Computed values

| crystal | space group | system | method | remark | result |
|---|---|---|---|---|---|
| gas-phase ion-pair formation e⁻ + GaMePh → GaMe⁺ + Ph⁻ + e⁻ | - | - | PBE0-D3(BJ)//ωB97X-D3(BJ) | not checked against measurements | 0 K thermochemical limit for the reaction 8.68 eV |
| a-In–Ga–Zn–O with cation ratio In:Ga:Zn = 3:1:2 | - | In atom (bonded to 5 O at 2.14 to 2.24 Å), quenched structure 1, no defects | r2SCAN | such values missed their lab check, which had only other elements; a learned potential made the glass | ¹¹⁵In quadrupolar coupling constant C_Q 221 MHz; η_Q 0.18 |
| cyclo-C(CHCH₃)CHCHCHCH adsorbed on Ru(101̄1) | - | - | rev-vdW-DF2 | this method missed its lab check | chemisorption or physisorption energy (negative if bound) -3.98 eV; formation energy with CH₄(g) and H₂(g) as reference states 4.30 eV |
| O-site N dopant in low-density a-InGaZnO₄ (4.75 g/cc) | - | threefold O site in the pristine host, with Ga at 1.82 Å and In at 2.15 and 2.16 Å | HSE06 | a learned potential made the glass; not checked against measurements, and a related check on crystals missed; a single hole may be bound too weakly; one site in one model | transition level ε(+/0) measured down from the CBM 1.84 eV; transition level ε(0/-) measured down from the CBM 0.79 eV; transition level ε(+/0) measured from the VBM 0.85 eV; transition level ε(0/-) measured from the VBM 1.90 eV |
| Si(CH3)3(OC(CH3)(CHC(CH3)(O))) adsorbed on Ir(111) | - | - | detailed balance with unit sticking on optB88-vdW//rev-vdW-DF2 | the same calculation in rev-vdW-DF2 missed its lab check on binding energies | lg(k_des/s⁻¹) at T = 200 °C -2.5; lg(k_des/s⁻¹) at T = 300 °C 1.6; lg(k_des/s⁻¹) at T = 400 °C 4.4 |
| a-In–Ga–Zn–O with cation ratio In:Ga:Zn = 4:2:3 | - | O atom (bonded to 2 In and 2 Zn; 3.18 Å from the defect) at an O vacancy holding one H (charge -1; as H on metal; the missing O was bonded to 2 In and 2 Ga; nearest metals In at 1.5 Å, Zn at 1.7 Å, In at 2.3 Å, Ga at 2.8 Å and Ga at 3.7 Å) | r2SCAN | not checked against measurements; a learned potential made the glass; metals trap two of the electrons, and in HSE06 such forms are almost never as stable as charge +1; without the cell's charged background, about 0.2 eV higher per unit of positive charge; with the core hole its sign may differ | initial-state O 1s binding energy relative to the average for oxygen in the defect-free film -0.28 eV; ΔE_B(O 1s, initial state) with respect to the same site in the defect-free cell 0.06 eV |
| beta-trisilicon tetranitride | - | As substitutional on N (As_N), charge -3, spin 1/2, on the N site with 3 Si at a mean 1.74 Å, about C1 symmetry, nucleus: Si with 4 N at 1.71 to 1.75 Å, 5.29 Å from the atom with the most spin | PBEsol on HSE06 geometries | this charge is never the stable one; the isotropic part lacks core polarization | ²⁹Si isotropic hyperfine coupling constant -18.2 MHz; silicon-29 dipolar hyperfine coupling constant (A∥ − A_iso)/2 -0.54 MHz |
| Si0.5Ge0.5(100), with OH on each dimer's Si and H on its Ge, on alternate sides of the row | - | band of the Si-O stretch of OH bonded to Si (mixed with the motion of the slab's own bonds; bend of OH bonded to Si; the higher in wavenumber of 2 such; one mode per cell), 1.2 nm² cell | PBEsol | one random arrangement of the alloy | vibrational frequency in the harmonic approximation 856 cm-1 |
| wurtzite AlN with Ca on 16.7% of the cation sites and Zr on 16.7% of the cation sites | - | stress-free, one quasi-random Al32Ca8Zr8N48 cell | r²SCAN+rVV10 | this method missed its lab check | ion-clamped dielectric constant perpendicular to c 5.11; out-of-plane optical dielectric constant (parallel to c) 5.26 |
| 4H-carborundum | - | O interstitial next to a Si vacancy (Oᵢ–V_Si), 4H polytype, charge -1, spin 1/2, on the hexagonal site of Si, about Cs symmetry, nucleus: Si with 4 C at 1.82 to 1.89 Å, 1.82 Å from the atom with the most spin, mean of 2 alike | r²SCAN on HSE06 geometries | the isotropic part lacks core polarization | ²⁹Si isotropic hyperfine coupling constant 31.7 MHz; silicon-29 dipolar hyperfine coupling constant (A∥ − A_iso)/2 0.69 MHz |
| molybdenum hemicarbide | Pbcn | Hᵢ diffusion, highest TS for [001] diffusion, H coordination: 3 Mo + 1 C | r2SCAN | - | lower H vibrational frequency ħω normal to the jump path in a rigid host lattice 175 meV; vibrational quantum of H for the higher of two modes orthogonal to the reaction coordinate (rigid host) 244 meV |
| amorphous In-Ga-Zn oxide (In:Ga:Zn = 1:3:2) | - | Ga atom (bonded to 4 O; 3.91 Å from the defect) at an O vacancy (charge 0; the missing O was bonded to 1 In, 1 Ga and 1 Zn; nearest metals Zn at 1.7 Å, In at 2.0 Å, Ga at 2.6 Å, Zn at 3.2 Å and Ga at 3.6 Å) | HSE06 on r²SCAN geometries | such values missed their lab check; a learned potential made the glass; the sign means little, as η is near 1 | ⁷¹Ga NMR quadrupolar coupling parameter C_Q -11.9 MHz |
| gas-phase ion-pair formation e⁻ + ZnH(vinyl) → ZnH⁺ + C2H3⁻ + e⁻ | - | - | PBE0-D3(BJ)//ωB97X-D3(BJ) | not checked against measurements | 0 K thermochemical limit for the reaction 10.72 eV |
| CH₃C(CH)CH₃/Mo(110) | - | - | rev-vdW-DF2 | - | shortest interfacial C–Mo bond, adsorbate C to surface Mo 2.16 Å; shortest interfacial H–Mo bond, adsorbate H to surface Mo 1.99 Å; C-H bond length of the adsorbed species 1.17 Å; longest C-C bond length in the adsorbate 1.52 Å |
| isolated Zn⁰–W⁰ atom pair | - | lowest of the calculated electronic states | scalar-relativistic r²SCAN | - | highest occupied molecular orbital (HOMO) energy at r = 0.35 Å -5.64 eV; highest occupied molecular orbital (HOMO) energy at r = 0.4 Å -6.56 eV; highest occupied molecular orbital (HOMO) energy at r = 0.45 Å -5.87 eV; highest occupied molecular orbital (HOMO) energy at r = 0.5 Å -5.22 eV; highest occupied molecular orbital (HOMO) energy at r = 0.6 Å -4.17 eV; highest occupied molecular orbital (HOMO) energy at r = 0.7 Å -4.86 eV |
| alpha-phase Al₂O₃ with a clean exposed (0001) plane | - | ordered monolayer of the phosphonic acid C4H11O3P (R-PO(OH)2 → RPO3H* + H*, R = butyl, H* on a surface anion), 5.11 molecules per square nanometre, with 1 in the computational cell | rev-vdW-DF2 | this kind of calculation missed its lab check; such tilts were far too large; protons moved, so the layer isn't quite the equation's product; includes a rearrangement of the surface | inclination of the molecular tails to the surface normal 39 ° |
| Hf₀.₇₅Zr₀.₂₅O₂ in the polar orthorhombic phase (space group Pca2_1, No. 29) with uncompensated V_O on 4.69% of O sites | - | stress-free, one Hf₂₄Zr₈O₆₁ SQS, monodomain, 1 = long axis, 3 = polarization direction with fluorite as the nonpolar reference | r²SCAN+rVV10 | not checked against measurements | stiffness matrix element C11 385 GPa; stiffness matrix element C22 390 GPa; stiffness matrix element C33 364 GPa; stiffness matrix element C23 127 GPa; stiffness matrix element C13 116 GPa; stiffness matrix element C12 154 GPa |
| the aqueous equilibrium [Ru(H2O)6]²⁺ + NO3⁻ ⇌ [Ru(NO3)(H2O)5]⁺ + H2O | - | ligand, in any protonation state: nitrate | PBE0-D3(BJ)/SMD//B3LYP-D4 with no outer waters | the same calculation in ωB97M-V/SMD missed its lab check; the method's mean absolute error on like measurements is 8.8 log units | log10 of the stability constant at 25 °C 4.9 |
| removal of one bromine atom from an isolated InBr₃(CO) molecule to leave InBr₂(CO) | - | - | ωB97M-V//ωB97X-D3(BJ) | not checked against measurements | ΔE_diss(0 K) 3.23 eV |
| Pt_Mo defect in a free-standing 2H-MoTe₂ monolayer | - | - | r²SCAN+rVV10 + SOC | such values missed their lab check | transition level ε(2+/+) measured from the VBM -0.44 eV; transition level ε(2+/+) measured down from the CBM 1.48 eV; ε(+2/+1) − E_vac -5.38 eV; transition level ε(+/0) measured from the VBM 0.11 eV; transition level ε(+/0) measured down from the CBM 0.92 eV; ε(+1/0) − E_vac -4.83 eV |
| titanium disilicide | Cmcm | Oᵢ diffusion | r2SCAN | not checked against measurements; reaching this path from the most stable site may cost more | classical energy barrier to three-dimensional migration (no ZPE) 1.11 eV; E_m (3D diffusion, with ZPE) 1.09 eV |
| diamond cubic Si | Fd-3m | interstitial C next to interstitial N, charge 0, spin 1/2, about Cs symmetry, nucleus: Si with 4 Si at 2.32 to 2.36 Å, 3.42 Å from the atom with the most spin, mean of 2 alike | HSE06 | the isotropic part lacks core polarization | ²⁹Si A-tensor principal component of least magnitude -27.1 MHz; median-magnitude eigenvalue of A(²⁹Si) -27.7 MHz; largest-magnitude principal component of A(²⁹Si) -41.7 MHz |
| the reaction HCN* → CH* + N* on Ni(111) | - | - | rev-vdW-DF2 | this method missed its lab check | activation energy from the adsorbed reactant 1.23 eV; transition-state energy referenced to the vapour-phase reactant -0.47 eV |
| +2 charged peroxide defect (self-trapped holes) in amorphous indium gallium zinc oxide (In:Ga:Zn = 1:4:1) | - | Fermi level at the conduction band minimum, against the perfect film | HSE06 | a learned potential made the glass; not checked against measurements, and a related check on crystals missed | standard deviation over sites at the top of the valence band of the formation energy (charge +2) 0.39 eV |
| Dy-doped layered hexagonal AlN (8.33% of cation sites, layers held flat) | - | fully relaxed Al₄₄Dy₄N₄₈ supercell, one special quasi-random structure | r²SCAN+rVV10 | not checked against measurements | a-axis lattice parameter 3.349 Å; unit-cell parameter c 4.248 Å |
| Si–C bond cleavage in the low-k organosilicate cluster model SiF₃–CH₃ by F⁻ with NH₄⁺ in aqueous solution | - | 1 M pre-complexed etchant, +3 explicit H2O, associative route, alternative to the lowest route found | DLPNO-CCSD(T)/CBS//B3LYP-D4 plus ωB97M-V/SMD solvation | this method missed its lab check | Δ‡G at 25 °C (greatest increase from the reactants or any preceding local minimum) 138.8 kJ/mol |
| the reaction CH3CH(CH3)NCHC* → CH3C(CH3)NCHC* + H* on Si-terminated CoSi2(111) | - | - | r²SCAN+rVV10//rev-vdW-DF2 | the same calculation in rev-vdW-DF2 missed its lab check | activation energy from the adsorbed reactant 1.25 eV |
| titanium monosilicide | Pnma | V_Ti–V_Si complex | RPBE | the same calculation in r2SCAN missed its lab check on diffusion in compounds | activation energy for c-axis migration, measured from the lowest-lying metastable configuration on the path 1.47 eV |
| F-covered W(110) at a coverage of 28.3 F atoms/nm², starting from the clean surface | - | reaction F(g) → F(surface), 0.85 nm² surface cell | r²SCAN+rVV10 | this method missed its lab check; a rebuilt layer, which a real surface needn't reach | coverage-averaged reaction energy, 0 → this coverage -4.62 eV |
| hydroxylated α-cristobalite SiO₂(101) (single silanols, 4.9 OH/nm²) | - | Cl atom (in Cl2H2MoNO; bonded to Mo; accepting an H bond from O; one of 2 alike) of the adsorbed product of the step O-MoOCl3* + NH3 → O-MoOCl2(NH2)* + HCl (earlier: MoOCl4 binds at O-H and loses Cl as HCl), adsorbate coverage of 0.61 per nm² | HSE06 ΔSCF on r²SCAN+rVV10 geometries | not checked against measurements; the product may have lower forms | Cl 2p3/2 CLS vs. Mo-bonded Cl in gas-phase MoOCl₄ -1.43 eV |
| a-In–Ga–Zn–O with cation ratio In:Ga:Zn = 1:1:2 | - | Zn atom (bonded to 3 O; to 4 O without the defect; 1.98 Å from the defect) at an O vacancy (charge 0; the missing O was bonded to 1 Ga and 2 Zn; nearest metals Ga at 1.5 Å, Zn at 1.6 Å, Zn at 2.0 Å, Zn at 3.5 Å and Zn at 3.6 Å) | r2SCAN | such values missed their lab check; a learned potential made the glass | ⁶⁷Zn NMR quadrupolar coupling parameter C_Q -18.8 MHz; η_Q 0.70 |
| Ba-doped rutile TiO₂ with 1 Ba replacing Ti and 2 interstitial H per 8 formula units | - | lowest-energy configuration in the search, zero-stress geometry, symmetry Cm, a ≤ b along the parent rutile axes | r²SCAN+rVV10 | not checked against measurements; the rutile cell is partly reconstructed; undoped rutile TiO2 comes out much too soft; includes local shifts around the defects | average polar displacement of Ti along a 0.009 Å; b component of the average Ti polar displacement 0.017 Å; mean Ti polar displacement along the c axis 0.000 Å; ionic polarization calculated from formal charges 5.8 μC/cm² |